Q: What does r²SCAN give for As$_2$GaTi$_6$ [P-62m]?
A: The reflectance at 450 nm is 48 %, the reflectance at 550 nm is 42 %, the reflectance at 633 nm is 61 % and the reflectance at 650 nm is 62 %.

Task: estimate the r²SCAN result for Sc2Ni3P4 [P-4m2].
Answer: interband imaginary permittivity ε″ at 0.5 eV 26, interband imaginary permittivity ε″ at 0.75 eV 30, interband imaginary permittivity ε″ at 1 eV 35, interband imaginary permittivity ε″ at 1.25 eV 26, interband imaginary permittivity ε″ at 1.5 eV 20 and interband imaginary permittivity ε″ at 2 eV 17

Q: What does r²SCAN+rVV10 shifted to the HSE06 gap give for C$_{12}$H$_{10}$CuN$_2$O$_8$ [P-1]?
A: The threshold energy for direct absorption of 1 per micrometer is 3.17 eV, the calculated optical absorption onset relative to E$_g$ is 0.21 eV, the threshold energy for direct absorption of 10 per micrometer is 3.57 eV, the 589 nm absorption coefficient due to k-conserving transitions is 0.00 per μm and the ideal solar cell efficiency η (thickness L = 0.5 μm, direct absorption) is 2.2 %.

Q: What does HSE06 give for Ag$_2$CuO$_6$Pt$_2$ [C2/m]?
A: The calculated bandgap is 2.5 eV.

Q: What does r²SCAN give for Ba2CrPaS6 [P21/c]?
A: The bulk elastic modulus is 72 GPa.

Q: What does r²SCAN give for AtBi$_2$GdO$_4$ [P4/mmm]?
A: The Gd spin moment magnitude (with SOC) is 6.86 μB.

Q: What does r²SCAN give for Al$_{15}$Ga$_4$Zn [P4/mmm]?
A: The bulk elastic modulus is 84 GPa.

Task: estimate the r²SCAN result for AlGaMo [P1].
Answer: DOS at the Fermi level 0.27 per eV per atom

Task: estimate the r²SCAN result for FeRhPdPt [I-4m2].
Answer: plasma frequency 4.76 eV, v$_F$,rms 4.85 ×10⁵ m/s, electrical resistivity times electron MFP 12.5 ×10⁻¹⁶ Ω m², smallest principal plasma frequency 4.68 eV, largest principal value of ω$_p$ 4.91 eV and resistivity × MFP along the best axis 10.8 ×10⁻¹⁶ Ω m²

Q: What does r²SCAN with spin–orbit coupling give for ZrTiMn2 [P4/mmm]?
A: The magnetocrystalline anisotropy energy per unit volume is 0.55 MJ/m³, the E$_{MAE}$ is 0.12 meV per magnetic atom, the μ₀H_a is 2.0 T, the κ (magnetic hardness) is 1.22, the BH_max limit is 93 kJ/m³ and the magnetic polarization J (spin only) is 0.68 T.

Q: What does r²SCAN give for the 193Ir Mössbauer spectrum of FeGaIrZr [F-43m]?
A: The chemical isomer shift of Ir relative to iridium metal is 0.61 mm/s.

Q: What does r²SCAN+rVV10 give for Pb2Np3S8 [C2/m]?
A: The highest spin moment in any atom-centred sphere is 2.92 μB.

Task: estimate the r²SCAN result for Ag$_3$Ba$_2$Ga [Imm2].
Answer: elastic constant C$_{44}$ 14.2 GPa, elastic constant C$_{55}$ 8.8 GPa and elastic constant C$_{66}$ 13.0 GPa

Q: What does r²SCAN give for CuPtZr$_4$ [I422]?
A: The bulk elastic modulus is 131 GPa.

Q: What does r²SCAN+rVV10 give for WO(SO4)2 [P21/c]?
A: The mean atoms-in-molecules (AIM) basin volume for W is 8.9 Å³, the mean atoms-in-molecules (AIM) basin volume for S is 3.7 Å³ and the mean atoms-in-molecules (AIM) basin volume for O is 15.7 Å³.

Task: estimate the r²SCAN result for FePd$_2$Pt [P4/mmm].
Answer: Fe spin moment magnitude (with SOC) 3.34 μB, Pd spin moment magnitude (with SOC) 0.33 μB and net spin magnetic moment including spin–orbit interaction 3.97 μB per formula unit

Task: estimate the r²SCAN result for BiO$_8$Sc$_2$W [Cmmm].
Answer: bulk elastic modulus 175 GPa

Q: What does r²SCAN+rVV10 give for schmitterite (UTeO$_{5}$)?
A: The elastic constant C$_{11}$ is 49.7 GPa, the elastic constant C$_{12}$ is 17.0 GPa, the elastic constant C$_{13}$ is 15.3 GPa, the elastic constant C$_{22}$ is 68.0 GPa, the elastic constant C$_{23}$ is 54.9 GPa and the elastic constant C$_{33}$ is 181 GPa.

Task: estimate the r²SCAN result for antiperovskite AlCPr$_3$.
Answer: ε$_1$ at 633 nm 8.9 and Im(ε) at 633 nm 21

Task: estimate the r²SCAN shifted to the HSE06 gap result for luzonite-type In$_{0.25}$Ga$_{0.75}$P [P-43m].
Answer: 589 nm absorption coefficient due to k-conserving transitions 0.96 per μm and ideal solar cell efficiency η (thickness L = 0.5 μm, direct absorption) 18.8 %

Task: estimate the r²SCAN result for umangite (Cu$_3$Se$_2$).
Answer: volume-normalized absorption cross section of a small nanosphere in water (400–700 nm) 10 μm²/μm³ and volume-normalized absorption cross section of a small nanosphere in water (700–1350 nm) 13 μm²/μm³

Q: What does r²SCAN give for Mn$_2$Ni$_5$Sn [Pbam]?
A: The plasma frequency is 4.15 eV, the v$_F$,rms is 4.72 ×10⁵ m/s, the electrical resistivity times electron MFP is 16.3 ×10⁻¹⁶ Ω m², the smallest principal plasma frequency is 3.81 eV, the largest principal value of ω$_p$ is 4.60 eV and the resistivity × MFP along the best axis is 12.0 ×10⁻¹⁶ Ω m².

Task: estimate the HSE06 result for Ca$_3$O$_7$Sn$_2$ [Cmcm].
Answer: calculated minimum direct band gap 4.23 eV, calculated band gap with SOC 4.24 eV and calculated E$_g$^dir (with SOC) 4.24 eV

Task: estimate the r²SCAN result for Al$_3$PdRu$_2$ [Cmmm].
Answer: elastic constant C$_{44}$ 121 GPa, elastic constant C$_{55}$ 125 GPa and elastic constant C$_{66}$ 133 GPa